Computed values

| compound | system | functional | remark | ¹⁷O NMR quadrupolar coupling parameter C_Q [MHz] |
|---|---|---|---|---|
| amorphous InGaZnO4 of low density (5.24 g/cm³) | O atom (bonded to 1 In and 2 Zn; 3.10 Å from the defect) at an O vacancy holding two H (charge 0; as two H on metals; the missing O was bonded to 2 Ga and 1 Zn; nearest metals Zn at 1.7 Å, Ga at 2.0 Å, Ga at 2.7 Å, Zn at 2.8 Å and Zn at 3.5 Å) | HSE06 on r2SCAN geometries | such values missed their lab check; a learned potential made the glass; includes a lasting rearrangement of the glass | 4.28 |
| amorphous mixed oxide of indium, gallium and zinc in the atomic proportions 1:3:2 | O atom (bonded to 1 Ga and 2 Zn; 3.64 Å from the defect) at an O vacancy holding one H (charge -1; as H on metal; the missing O was bonded to 3 Ga and 1 Zn; nearest metals Ga at 2.0 Å, Ga at 2.2 Å, Ga at 2.4 Å, Zn at 2.4 Å and Ga at 3.0 Å) | LAK on r2SCAN geometries | such values missed their lab check; a learned potential made the glass; it may ionize in a larger cell; metals trap two of the electrons, and in HSE06 such forms are almost never as stable as charge +1; includes a lasting rearrangement of the glass | 4.89 |